First-principles data

At the HSE06 level, In2O3 in Pbca shows a calculated smallest valence-to-conduction band separation at the same k-point of 2.61 eV and a calculated band gap with SOC of 2.61 eV. In the lab, In2O3 (bixbyite, Ia-3) shows a band gap of 2.9 eV (direct) and a band gap of 2.7 eV (indirect, from optical absorption, approximate).

At the HSE06 level, monoclinic Ag1 Ba1 La1 O3 in P2₁/m, monoclinic shows a calculated smallest valence-to-conduction band separation at the same k-point of 4.16 eV and a calculated band gap with SOC of 4.04 eV.

At the HSE06 level, rhombohedral Ag1 Rh1 Se2 in R3̄m, rhombohedral shows a calculated smallest valence-to-conduction band separation at the same k-point of 1.69 eV and a calculated band gap with SOC of 0.78 eV.

According to HSE06, triclinic Cd1 Li2 O8 W2 in P1̄, triclinic has a calculated smallest valence-to-conduction band separation at the same k-point of 4.87 eV, a calculated band gap with SOC of 4.62 eV and a calculated lowest direct bandgap including spin-orbit interaction of 4.83 eV.

At the HSE06 level, rhombohedral Cl6 Na1 Ru1 in R3̄m, rhombohedral shows a calculated smallest valence-to-conduction band separation at the same k-point of 1.94 eV.

According to HSE06, monoclinic Ge1 Lu1 Rb1 S3 in P2₁/m, monoclinic has a calculated smallest valence-to-conduction band separation at the same k-point of 1.85 eV and a calculated band gap with SOC of 1.75 eV.

At the HSE06 level, monoclinic Al3 Fe1 O8 Sr2 in P2₁, monoclinic shows a calculated smallest valence-to-conduction band separation at the same k-point of 4.79 eV.

At the HSE06 level, monoclinic Ac2 Pm1 S6 Tl3 in C2/m, monoclinic (remark: 4f levels left out) shows a calculated smallest valence-to-conduction band separation at the same k-point of 2.81 eV, a calculated band gap with SOC of 2.59 eV and a calculated lowest direct bandgap including spin-orbit interaction of 2.68 eV.

According to r²SCAN+rVV10, triclinic C₇H₉LiO₉S in P1̄, triclinic has a calculated smallest valence-to-conduction band separation at the same k-point of 3.23 eV.

At the r²SCAN+rVV10 level, monoclinic Ba1 P1 Te3 in P2₁/c, monoclinic shows a calculated smallest valence-to-conduction band separation at the same k-point of 1.48 eV and a calculated band gap with SOC of 1.29 eV.

According to HSE06, monoclinic O9 P3 Tl1 in Cc, monoclinic has a calculated smallest valence-to-conduction band separation at the same k-point of 4.80 eV, a calculated band gap with SOC of 4.80 eV and a calculated lowest direct bandgap including spin-orbit interaction of 4.80 eV.

According to HSE06, trigonal Ba1 O6 Po1 Ru1 in P312, trigonal has a calculated smallest valence-to-conduction band separation at the same k-point of 1.60 eV.

At the r²SCAN+rVV10 level, monoclinic C₁₂H₁₇NO₄S in P2₁, monoclinic shows a calculated smallest valence-to-conduction band separation at the same k-point of 4.30 eV.

According to HSE06, monoclinic Br4 Cs1 Mn1 Tl1 in P2₁/m, monoclinic has a calculated smallest valence-to-conduction band separation at the same k-point of 4.46 eV and a calculated band gap with SOC of 3.97 eV.

At the HSE06 level, C14H16Ag2F6N6O8S2 in C2/m shows a calculated smallest valence-to-conduction band separation at the same k-point of 2.91 eV and a calculated band gap with SOC of 2.87 eV.

At the HSE06 level, marcasite FeTe2 in Pnnm shows a calculated smallest valence-to-conduction band separation at the same k-point of 1.47 eV, a calculated band gap with SOC of 1.09 eV and a calculated lowest direct bandgap including spin-orbit interaction of 1.46 eV. In the lab, FeTe2 (Pnnm) shows a band gap of 0.92 eV (marcasite, polycrystal, thermal gap, from data above 600 K).